Q: What does r2SCAN meta-GGA give for trigonal yttrium tin bromide Y2SnBr2 in P-3m1 (spin polarisation off)?
A: The density is 4.68 g/cm³ and the cohesive energy is 4.38 eV/atom.

Task: estimate the r2SCAN meta-GGA result for orthorhombic Ta2BC in Pmmn.
Answer: energy above competing phases 3 meV/atom

Task: estimate the r2SCAN meta-GGA result for hexagonal V3Ti3Ge2B in P-62m (spin polarisation off).
Answer: shear modulus 55 GPa and Young's modulus 148 GPa

Q: What does DFT (PBE) give for triclinic calcium zirconium oxide Ca2Zr5O12 in P-1?
A: The magnetic moment is 0.00 μB/atom.

Q: What does r2SCAN meta-GGA give for TlSbTe2 in R-3m?
A: The shear modulus is 20 GPa and the Young's modulus is 50 GPa.

Task: estimate the HSE06 hybrid DFT result for K2WO4 in Fd-3m.
Answer: calculated least direct gap 6.66 eV

Q: What does r2SCAN meta-GGA give for Fr2TlAlF6 in Fm-3m?
A: The formation energy is -3.17 eV/atom.

Task: estimate the DFT (PBE) result for tetragonal intermetallic Gd2Mg3Au5 in I4/m.
Answer: magnetic moment 1.43 μB/atom

Q: What does DFT (PBE) give for YAuAl3 in I4mm?
A: The formation energy is -0.60 eV/atom.

Task: estimate the r2SCAN meta-GGA result for double perovskite RuTbSr2O6 (remark: 4f levels left out).
Answer: calculated band gap 1.12 eV

Task: estimate the r2SCAN meta-GGA result for hexagonal strontium yttrium gold silicide SrYAu2Si2 in P-6m2.
Answer: shear modulus 36 GPa and Young's modulus 95 GPa

Task: estimate the r2SCAN+rVV10 result for rhombohedral Ca12SbCl27 in R-3.
Answer: volume 24.4 Å³/atom